Calculations on a thin (001)-oriented layer of HfNi (thickness ≈ 10 Å, Ti substituted for the outermost Hf) with DFT (PBE) yield a mean density of states in a window of roughly ±0.2 eV centred on EF of 0.966 states/eV per atom.

With DFT (PBE), we obtain for the (100) surface of α-PbO2-type SnO2 (space group Pbcn) (9.6 Å film) an average nearest-neighbor distance ⟨dNN⟩ of 2.040 Å, a film thickness measured between the outermost atomic centers of 9.394 Å and a minimum interatomic distance of 1.986 Å.

With DFT (PBE), we obtain for zincblende zinc monoxide(110) surface (film thickness 9.8 Å) a specific surface energy of 0.87 J m⁻².

With DFT (PBEsol), we obtain for an antimony dopant on a sulfur site (Sb_S) in zincblende cadmium monosulfide (space group F-43m) (1-in-16 replacement) a length of lattice vector a of 5.871 Å, a mean dopant–neighbour distance over the 4 closest atoms of 2.716 Å and a relative change in volume per atom of 2.051 %.

With DFT (PBEsol), we obtain for CoNiSi2(001) surface (space group P21) (film thickness 8.9 Å) an average nearest-neighbor distance ⟨dNN⟩ of 2.291 Å, a film thickness measured between the outermost atomic centers of 7.363 Å and a minimum interatomic distance of 2.264 Å.

Calculations on InGaNSb(11-20) surface (space group P3m1) (film thickness 3.9 Å) with DFT (PBEsol) yield an average nearest-neighbor distance ⟨dNN⟩ of 2.083 Å, a film thickness measured between the outermost atomic centers of 3.262 Å and a minimum interatomic distance of 1.833 Å.

Calculations on the neutral mercury vacancy (V_Hg) in ordered Mg0.5Hg0.5Se (space group Cm) (+2% biaxial strain in the (10-10) plane (cubic {211}), 36-atom supercell, referenced to the pure elements) with MACE-MPA-0 (machine-learned potential) yield a formation energy E_f of 1.13 eV.

Calculations on a neutral Pd vacancy in Li2CdPd (space group Fm-3m) (32-atom cell) with r2SCAN meta-GGA yield a mean density of states in a window of roughly ±0.4 eV centred on EF of 0.320 states/eV per atom.